{"formula": "monoclinic Ga2Se3", "xc": "full matrix elements in PBEsol, on HSE06's bands", "electron mobility μe (full matrix elements) [cm²/Vs]": 470, "μh from full matrix elements [cm²/Vs]": 50}
{"formula": "Al2MgGeN4", "sg": "I-42m", "xc": "full matrix elements in PBEsol, on HSE06's bands", "electron mobility μe (full matrix elements) [cm²/Vs]": 490}
{"formula": "Cd2SeS", "sg": "I-42d", "case": "carriers: both", "xc": "full matrix elements in PBEsol, on HSE06's bands", "electron mobility μe (full matrix elements) [cm²/Vs]": 640, "μh from full matrix elements [cm²/Vs]": 43}
{"formula": "sodium cadmium indium telluride NaCd2InTe4", "sg": "I-42m", "xc": "full matrix elements in PBEsol, on HSE06's bands", "electron mobility μe (full matrix elements) [cm²/Vs]": 650}
{"formula": "orthorhombic perovskite InPrO3", "xc": "full matrix elements in PBEsol, on HSE06's bands", "electron mobility μe (full matrix elements) [cm²/Vs]": 94}
{"formula": "InGeO3", "sg": "C2/m", "case": "carriers: electrons", "xc": "full matrix elements in PBEsol, on HSE06's bands", "electron mobility μe (full matrix elements) [cm²/Vs]": 96}
{"formula": "CaK2P2O6", "sg": "C2/m", "xc": "full matrix elements in PBEsol, on HSE06's bands", "electron mobility μe (full matrix elements) [cm²/Vs]": 19}
{"formula": "chalcopyrite ZnGeP2", "sg": "I-42d", "xc": "full matrix elements in PBEsol, on HSE06's bands", "electron mobility μe (full matrix elements) [cm²/Vs]": 390}